Within ωB97M-V//ωB97X-D3(BJ), gaseous Zr(vinyl)Cl3 (name: trichloro(vinyl)zirconium) is found to have a Zr(4d) character of the attached electron's orbital at the anion's equilibrium geometry of 70 %, a C(2p) character of the attached electron's orbital at the anion's equilibrium geometry of 11 %, a Cl(3p) character of the attached electron's orbital at the anion's equilibrium geometry of 10 %, an added-electron orbital character not attributable to occupied free-atom shells (geometry-optimized anion) of 7 % and a root-mean-square orbital radius r_rms of the excess electron (relaxed anion) of 1.8 angstrom.

gaseous Zr(tBu)Cl3 (name: (tert-butyl)trichlorozirconium) was studied in ωB97M-V//ωB97X-D3(BJ), where its Zr(4d) character of the attached electron's orbital at the anion's equilibrium geometry equals 76 %, its Cl(3p) character of the attached electron's orbital at the anion's equilibrium geometry equals 9 %, its Zr(5s) character of the attached electron's orbital at the anion's equilibrium geometry equals 6 %, its added-electron orbital character not attributable to occupied free-atom shells (geometry-optimized anion) equals 6 % and its root-mean-square orbital radius r_rms of the excess electron (relaxed anion) equals 1.6 angstrom.

gaseous Zr(OMe)3(SMe) (name: (methanethiolato)trimethoxozirconium) was studied in ωB97M-V//ωB97X-D3(BJ) (remark: the ion is at best metastable), where its Zr(4d) character of the attached electron's orbital at the anion's equilibrium geometry equals 61 %, its Zr(5s) character of the attached electron's orbital at the anion's equilibrium geometry equals 27 % and its root-mean-square orbital radius r_rms of the excess electron (relaxed anion) equals 1.9 angstrom.

gaseous ZrH4 (name: zirconium tetrahydride) was studied in ωB97M-V//ωB97X-D3(BJ), where its Zr(4d) character of the attached electron's orbital at the anion's equilibrium geometry equals 96 % and its root-mean-square orbital radius r_rms of the excess electron (relaxed anion) equals 1.5 angstrom.

Within ωB97M-V//ωB97X-D3(BJ), gaseous ZrCpBr3 (name: tribromo(cyclopentadienyl)zirconium) is found to have a Zr(4d) character of the attached electron's orbital at the anion's equilibrium geometry of 63 %, a Br(4p) character of the attached electron's orbital at the anion's equilibrium geometry of 16 %, a C(2p) character of the attached electron's orbital at the anion's equilibrium geometry of 13 %, an added-electron orbital character not attributable to occupied free-atom shells (geometry-optimized anion) of 8 % and a root-mean-square orbital radius r_rms of the excess electron (relaxed anion) of 1.9 angstrom.

gaseous ZrOCl2 (name: dichlorooxozirconium) was studied in ωB97M-V//ωB97X-D3(BJ), where its Zr(4d) character of the attached electron's orbital at the anion's equilibrium geometry equals 62 %, its Zr(5s) character of the attached electron's orbital at the anion's equilibrium geometry equals 34 % and its root-mean-square orbital radius r_rms of the excess electron (relaxed anion) equals 1.8 angstrom.

Within ωB97M-V//ωB97X-D3(BJ), gaseous ZrCl2(OEt) (name: dichloro(ethoxo)zirconium) is found to have a Zr(4d) character of the attached electron's orbital at the anion's equilibrium geometry of 59 %, a Zr(5s) character of the attached electron's orbital at the anion's equilibrium geometry of 38 % and a root-mean-square orbital radius r_rms of the excess electron (relaxed anion) of 2.0 angstrom.

Within ωB97M-V//ωB97X-D3(BJ), gaseous ZrHCl2 (name: dichlorohydridozirconium) (remark: a ground state's spin is unsure) is found to have a Zr(4d) character of the attached electron's orbital at the anion's equilibrium geometry of 95 % and a root-mean-square orbital radius r_rms of the excess electron (relaxed anion) of 1.5 angstrom.

Within ωB97M-V//ωB97X-D3(BJ), gaseous ZrMe4 (name: tetramethylzirconium) is found to have a Zr(4d) character of the attached electron's orbital at the anion's equilibrium geometry of 80 %, a Zr(5s) character of the attached electron's orbital at the anion's equilibrium geometry of 10 %, a H(1s) character of the attached electron's orbital at the anion's equilibrium geometry of 6 % and a root-mean-square orbital radius r_rms of the excess electron (relaxed anion) of 1.8 angstrom.

Within ωB97M-V//ωB97X-D3(BJ), gaseous Zr(OiPr)4 (name: tetraisopropoxozirconium) (remark: the ion is at best metastable) is found to have a Zr(4d) character of the attached electron's orbital at the anion's equilibrium geometry of 62 %, a Zr(5s) character of the attached electron's orbital at the anion's equilibrium geometry of 28 %, an O(2p) character of the attached electron's orbital at the anion's equilibrium geometry of 5 % and a root-mean-square orbital radius r_rms of the excess electron (relaxed anion) of 1.9 angstrom.

Within ωB97M-V//ωB97X-D3(BJ), gaseous ZrCl3(NEtMe) (name: trichloro(ethylmethylamido)zirconium) is found to have a Zr(4d) character of the attached electron's orbital at the anion's equilibrium geometry of 74 %, a Cl(3p) character of the attached electron's orbital at the anion's equilibrium geometry of 10 %, a Zr(5s) character of the attached electron's orbital at the anion's equilibrium geometry of 8 %, an added-electron orbital character not attributable to occupied free-atom shells (geometry-optimized anion) of 6 % and a root-mean-square orbital radius r_rms of the excess electron (relaxed anion) of 1.6 angstrom.

gaseous ZrCl2(OH)2 (name: dichlorodihydroxozirconium) was studied in ωB97M-V//ωB97X-D3(BJ), where its Zr(4d) character of the attached electron's orbital at the anion's equilibrium geometry equals 65 %, its Zr(5s) character of the attached electron's orbital at the anion's equilibrium geometry equals 21 %, its Cl(3p) character of the attached electron's orbital at the anion's equilibrium geometry equals 6 %, its added-electron orbital character not attributable to occupied free-atom shells (geometry-optimized anion) equals 5 % and its root-mean-square orbital radius r_rms of the excess electron (relaxed anion) equals 1.7 angstrom.

gaseous ZrF4(PMe3) (name: tetrafluoro(trimethylphosphine)zirconium) was studied in ωB97M-V//ωB97X-D3(BJ) (remark: the ion is at best metastable), where its Zr(4d) character of the attached electron's orbital at the anion's equilibrium geometry equals 60 %, its Zr(5s) character of the attached electron's orbital at the anion's equilibrium geometry equals 16 %, its F(2p) character of the attached electron's orbital at the anion's equilibrium geometry equals 7 %, its added-electron orbital character not attributable to occupied free-atom shells (geometry-optimized anion) equals 10 % and its root-mean-square orbital radius r_rms of the excess electron (relaxed anion) equals 2.0 angstrom.

Within ωB97M-V//ωB97X-D3(BJ), gaseous ZrCl2I (name: dichloroiodozirconium) (remark: a ground state's spin is unsure) is found to have a Zr(4d) character of the attached electron's orbital at the anion's equilibrium geometry of 82 %, an I(5p) character of the attached electron's orbital at the anion's equilibrium geometry of 9 %, an added-electron orbital character not attributable to occupied free-atom shells (geometry-optimized anion) of 6 % and a root-mean-square orbital radius r_rms of the excess electron (relaxed anion) of 1.6 angstrom.

gaseous Zr(allyl)Cl3 (name: (allyl)trichlorozirconium) was studied in ωB97M-V//ωB97X-D3(BJ), where its Zr(4d) character of the attached electron's orbital at the anion's equilibrium geometry equals 50 %, its C(2p) character of the attached electron's orbital at the anion's equilibrium geometry equals 25 %, its Cl(3p) character of the attached electron's orbital at the anion's equilibrium geometry equals 12 %, its H(1s) character of the attached electron's orbital at the anion's equilibrium geometry equals 4 %, its added-electron orbital character not attributable to occupied free-atom shells (geometry-optimized anion) equals 8 % and its root-mean-square orbital radius r_rms of the excess electron (relaxed anion) equals 1.9 angstrom.

gaseous ZrCpMe2 (name: (cyclopentadienyl)dimethylzirconium) was studied in ωB97M-V//ωB97X-D3(BJ) (remark: a ground state's spin is unsure), where its Zr(4d) character of the attached electron's orbital at the anion's equilibrium geometry equals 63 %, its Zr(5s) character of the attached electron's orbital at the anion's equilibrium geometry equals 19 %, its C(2p) character of the attached electron's orbital at the anion's equilibrium geometry equals 13 % and its root-mean-square orbital radius r_rms of the excess electron (relaxed anion) equals 2.1 angstrom.